First-principles data

Compound  Space group  Case  Theory  Remark  Result
Ti2Ge  I4/mcm  (101) surface, 7.8 Å film  HSE06  doubtful: it includes the strain energy of another functional's geometry  surface formation energy 2.02 J/m^2
ordered AlAs$_{0.25}$Sb$_{0.75}$  I$\bar{4}$2m  neutral antimony vacancy (V$_\text{Sb}$) (site 3 of 3), 32-atom cell, from the pure elements  PET-OMat-S+D3(BJ) (machine-learned potential)  -  energy of formation 3.35 eV
TaCuGe  Pnma  (001) surface, 7.4 Å film  HSE12s+SOC  -  electronic DOS in a window of about ±0.2 eV centered on the Fermi energy 0.398 states/eV per atom
ZrTa$_2$Nb$_3$(110) surface  P4/mmm  4.7 Å film  AM05  doubtful  electronic DOS in a window of about ±0.2 eV centered on the Fermi energy 1.365 states/eV per atom
Ba2HgAsBi  Cmc21  (110) surface, 9.2 Å film  LDA  doubtful: it includes the strain energy of another functional's geometry  surface formation energy 0.70 J/m^2
FeCo$_4$Ni$_4$  I4/mmm  -  PBEsol  -  net magnetic moment μ 1.29 μB per atom
RuPt$_2$NiAl$_4$  I4/mmm  gold dopant on a nickel site (Au$_\text{Ni}$), 1 in 4  LDA  -  electronic DOS in a window of about ±0.4 eV centered on the Fermi energy 0.341 states/eV per atom
Mg$_3$SSe$_2$  Cc  -  r2SCAN+rVV10  doubtful: it includes the strain energy of another functional's geometry  E$_f$ -1.53 eV per atom
Hf$_3$Rh$_2$Al$_3$  P$\bar{6}$2m  indium dopant on an aluminum site (In$_\text{Al}$), 1 in 9  TM  -  electronic DOS in a window of about ±0.4 eV centered on the Fermi energy 0.494 states/eV per atom
Ta$_4$AlSi  P4/mcc  neutral silicon vacancy (V$_\text{Si}$), 24-atom cell, from the pure elements  PBEsol  -  energy of formation 3.50 eV
Co$_3$Ni$_2$Cu$_5$  P3m1  -  PBEsol+SOC  -  electronic DOS in a window of about ±0.4 eV centered on the Fermi energy 0.768 states/eV per atom; maximum atom-resolved spin moment 1.695 μB; largest absolute orbital contribution to an atom's magnetic moment 0.077 μB
α-Na$_2$UO$_4$(100) surface  -  11.4 Å film  PBEsol+U+D3(BJ)  -  surface formation energy 0.88 J/m^2